amorphous HfO2 on amorphous InGa3Zn2O8, O atom (bonded to 1 Ga at 1.98 Å and 3 Hf at 2.19 to 2.35 Å; 2.2 Å from the defect's centre; 1.4 Å into the amorphous HfO2 from the interface) at an O vacancy (charge +2; 2.0 Å into the amorphous HfO2 from the interface) in a stack by HSE06 ΔSCF (remark: atoms' shifts narrowly missed their lab check; one small model of the interface) => ΔE$_{B}$(O 1s) referenced to the average line position inside the a-HfO$_{2}$ layer without the defect 1.26 eV
monoclinic HfO2(001) on amorphous SiO2, O atom (bonded to 1 O at 1.44 Å, 1 Hf at 2.06 Å and 1 Y at 2.44 Å; bonded to the added Y; 0.6 Å into the monoclinic HfO2 from the interface) at Y on Hf's site (charge +1; 1.0 Å into the monoclinic HfO2 from the interface) in a stack by PBEsol ΔSCF on HSE06 geometries (remark: atoms' shifts narrowly missed their lab check; one small model of the interface; a final state kept from drawing electrons into an empty level) => change in the same atom's O 1s binding energy on introducing the defect 2.96 eV, initial-state contribution to the O 1s core-level shift relative to the same atom without the defect 2.92 eV, final-state term of ΔE$_{B}$(O 1s) relative to the same atom in the defect-free model 0.04 eV
am-Al$_{2}$O$_{3}$ with a surface OH concentration of 7.2 per nm², O atom (bonded to C and Si, and to Al of the surface) of intact adsorbed SiPh(OMe)3, coverage 0.45 per nm² by HSE06 ΔSCF on r²SCAN+rVV10 geometries (remark: not checked against measurements; one small patch, and a learned potential made the glass; the surface is metastable, as it has a lower form) => core-level O 1s binding-energy shift (relative to O bonded to C and Si in gaseous SiPh(OMe)3, 1.42 and 1.63 Å from its heavy neighbours) 1.01 eV
amorphous In-Ga oxide (In:Ga = 1:2), O atom (of a hydroxyl; neighbours Ga at 2.00 Å (which has 5 O), In at 2.19 Å (5 O), In at 2.40 Å (6 O); H at 0.986 Å; 0.99 Å from the defect) at interstitial H (charge +1; as a hydroxyl; nearest metals Ga at 2.5 Å, In at 2.6 Å, Ga at 2.6 Å, In at 2.7 Å and In at 2.9 Å) by r²SCAN ΔSCF (remark: a learned potential made the glass; without the cell's charged background, about 0.2 eV higher per unit of positive charge) => oxygen 1s core-level binding energy minus its mean value in the film without defects 1.67 eV
OH-terminated anatase TiO$_{2}$(001) (4.7 terminal OH nm⁻²), O atom (bonded to H and C, and to Ti of the surface) of intact adsorbed BuOH, coverage 0.78 per nm² by r²SCAN ΔSCF on r²SCAN+rVV10 geometries (remark: not checked against measurements; the real surface's full reconstruction is left out) => core-level O 1s binding-energy shift (relative to O bonded to H and C in gaseous BuOH) 0.44 eV, initial-state part of the O 1s shift (relative to O bonded to H and C in gaseous BuOH) 2.33 eV, final-state (screening) part of the O 1s shift (relative to O bonded to H and C in gaseous BuOH) -1.89 eV
amorphous In-Zn-O with In:Zn = 1:5, O atom (neighbours Zn at 1.89 Å (which has 4 O), Zn at 1.95 Å (4 O), Zn at 1.98 Å (4 O), Zn at 2.05 Å (4 O); 3.9 Å from the defect) at an O vacancy (charge +2; the missing O was bonded to 2 In and 2 Zn; nearest metals In at 2.2 Å, Zn at 2.2 Å, In at 2.4 Å, Zn at 2.5 Å and Zn at 3.2 Å) by r²SCAN ΔSCF (remark: not checked against measurements; a learned potential made the glass; the structure isn't a minimum in HSE06; without the cell's charged background, about 0.2 eV higher per unit of positive charge) => oxygen 1s core-level binding energy minus its mean value in the film without defects 0.09 eV
amorphous Ga-Zn-O with Ga:Zn = 1:5, O atom (neighbours Ga at 1.88 Å (which has 4 O), Zn at 1.99 Å (4 O), Zn at 2.00 Å (4 O), Zn at 2.08 Å (5 O)), defect-free, quenched sample 5 by r²SCAN ΔSCF (remark: not checked against measurements; a learned potential made the glass) => oxygen 1s core-level binding energy minus its mean value in the film without defects 0.36 eV
HfO2/SiO2 on Si0.5Ge0.5(001) strained to Si, O atom (bonded to 2 Si at 1.63 to 1.66 Å with an angle of 142°; 3.4 Å from the defect's centre; 1.0 Å into the amorphous SiO2 from the Si0.5Ge0.5/SiO2 interface at the channel's upper face) at a Si dangling bond (backed by two Si and one Ge) (charge 0; spin moment 1 μB; 0.6 Å into the Si0.5Ge0.5 from the Si0.5Ge0.5/SiO2 interface at the channel's upper face) in a stack by HSE06 ΔSCF (remark: atoms' shifts narrowly missed their lab check; one small model of the interface; the alloy is an ordered stand-in; the mean of any spin-split line) => O 1s BE shift vs. the mean BE inside defect-free a-SiO$_{2}$ on the channel's top surface -0.75 eV
hexagonal La$_{2}$O$_{3}$ (P$\bar{3}$m1, no. 164), Hf$_{\mathrm{La}}$-Sr$_{\mathrm{La}}$, charge -2, on the O site with 4 La at 2.37 to 2.45 Å, atom: O with 1 Hf at 2.16 Å, 3 La at 2.59 to 2.79 Å and 1 Sr at 2.88 Å, 2.2 Å from the defect by PBEsol ΔSCF on r²SCAN geometries (remark: such values missed their lab check) => O 1s XPS chemical shift vs. the equivalent site in the defect-free crystal 0.20 eV, O 1s XPS chemical shift vs. the mean of all oxygen sites in the defect-free crystal -0.06 eV
amorphous In-Ga-Zn oxide (In:Ga:Zn = 1:1:2), O atom (neighbours Zn at 1.88 Å (which has 3 O), Zn at 1.99 Å (4 O), In at 2.25 Å (6 O), In at 2.53 Å (5 O); 2.4 Å from the defect) at an O vacancy (charge +2; the missing O was bonded to 1 Ga and 3 Zn; nearest metals Zn at 2.1 Å, Zn at 2.3 Å, Ga at 2.9 Å, Zn at 2.9 Å and Zn at 3.4 Å) by LAK ΔSCF on r²SCAN geometries (remark: not checked against measurements; a learned potential made the glass; without the cell's charged background, about 0.2 eV higher per unit of positive charge) => oxygen 1s core-level binding energy minus its mean value in the film without defects 0.55 eV
a-In–Ga–Zn–O with cation ratio In:Ga:Zn = 3:1:2, O atom (neighbours In at 2.05 Å (which has 5 O), In at 2.09 Å (6 O), In at 2.13 Å (6 O); 2.41 Å from the defect) at interstitial H (charge -1; as H on metal; nearest metals Zn at 1.7 Å, In at 1.9 Å, In at 2.2 Å, In at 2.8 Å and In at 3.2 Å) by LAK ΔSCF on r²SCAN geometries (remark: not checked against measurements; a learned potential made the glass; usually not the lowest form at this charge; without the cell's charged background, about 0.2 eV higher per unit of positive charge) => oxygen 1s core-level binding energy minus its mean value in the film without defects -0.54 eV
amorphous Ga-Zn oxide (Ga:Zn = 5:1), O atom (of a hydroxyl; neighbours Ga at 1.90 Å (which has 4 O), Ga at 1.90 Å (4 O); H at 0.969 Å; 0.97 Å from the defect) at interstitial H (charge +1; as a hydroxyl; nearest metals Ga at 2.5 Å, Ga at 2.5 Å, Ga at 2.8 Å, Zn at 3.1 Å and Zn at 3.3 Å) by r²SCAN ΔSCF (remark: a learned potential made the glass; without the cell's charged background, about 0.2 eV higher per unit of positive charge) => oxygen 1s core-level binding energy minus its mean value in the film without defects 2.09 eV
amorphous In-Ga-Zn oxide (In:Ga:Zn = 2:3:1), O atom (neighbours Ga at 1.83 Å (which has 4 O), Ga at 1.92 Å (4 O), In at 2.36 Å (6 O), Zn at 2.42 Å (5 O)), defect-free, quenched sample 7 by LAK ΔSCF on r²SCAN geometries (remark: not checked against measurements; a learned potential made the glass) => oxygen 1s core-level binding energy minus its mean value in the film without defects 0.42 eV